formula  space group  method  result
hydrophilite (calcium chloride)  -  r2SCAN+rVV10  C11 35.9 GPa; C12 26.1 GPa; C13 16.6 GPa; C22 40.4 GPa; C23 20.8 GPa; C33 53.3 GPa
C30H24Cl6N4O8Zn2  P-1  r2SCAN+rVV10  C11 30.3 GPa; C12 12.6 GPa; C13 8.6 GPa; C22 24.2 GPa; C23 8.7 GPa; C33 19.5 GPa
BaMgCo2F8  P-1  r2SCAN+U  C11 80.9 GPa; C12 45.9 GPa; C13 48.7 GPa; C22 91.7 GPa; C23 44.2 GPa; C33 91.7 GPa
Ta2Pd9Ag  P4/mmm  r2SCAN  C11 283 GPa; C12 156 GPa; C13 151 GPa; C33 268 GPa; C44 98.8 GPa; C66 112 GPa
Fe3Sb  Fm-3m  r2SCAN  C11 146 GPa; C12 127 GPa; C44 84.9 GPa
Sr2Mg3Rh2  C2/m  r2SCAN  C44 38.3 GPa; C55 20.1 GPa; C66 26.5 GPa; C15 -0.5 GPa; C25 6.0 GPa; C35 7.7 GPa
SrCa2Zn9  R-3m  r2SCAN  C11 98.2 GPa; C12 39.7 GPa; C13 33.2 GPa; C33 124 GPa; C44 40.6 GPa; C14 0.5 GPa
Co2PtAl3  P4/mmm  r2SCAN  C11 271 GPa; C12 146 GPa; C13 140 GPa; C33 278 GPa; C44 128 GPa; C66 130 GPa
Sr2HfS4  Pbam  r2SCAN+rVV10  C44 37.2 GPa; C55 38.4 GPa; C66 36.0 GPa
MgCdS2  C2/m  r2SCAN  C46 8.4 GPa
CuAlTeS  Cc  r2SCAN  C44 45.3 GPa; C55 45.8 GPa; C66 21.5 GPa; C15 -1.8 GPa; C25 0.8 GPa; C35 -1.7 GPa
ScAl7  Fm-3m  r2SCAN  C11 144 GPa; C12 62.1 GPa; C44 44.0 GPa
Y2Ni16Ga  R3m  r2SCAN  C11 279 GPa; C12 123 GPa; C13 102 GPa; C33 318 GPa; C44 71.0 GPa; C14 -2.8 GPa
Sr2LaCu6  P6/mmm  r2SCAN  C11 92.2 GPa; C12 53.7 GPa; C13 41.9 GPa; C33 65.6 GPa; C44 22.0 GPa
PdP2S6  C2  r2SCAN+rVV10  C11 101 GPa; C12 27.2 GPa; C13 5.3 GPa; C22 101 GPa; C23 5.7 GPa; C33 34.0 GPa
BaGeS3  P2_1/c  r2SCAN+rVV10  C11 65.2 GPa; C12 20.1 GPa; C13 25.7 GPa; C22 85.7 GPa; C23 20.9 GPa; C33 58.6 GPa